DFT results

| compound | symmetry | system | functional | remark | ⁶⁹Ga quadrupole coupling constant [MHz] | site spin magnetisation (Voronoi-cell integration) [electrons] |
|---|---|---|---|---|---|---|
| wurtzite gallium nitride | P6_3mc, #186 | substitutional Si on the Ga site neighboring the Ga vacancy, charge 0, spin 1, about C1 symmetry, nucleus: Ga with 4 N at 1.93 to 1.95 Å, 3.89 Å from the atom with the most spin, mean of 2 alike | PBEsol on HSE06 geometries | the ground state is unsure | 11.0 | -0.002 |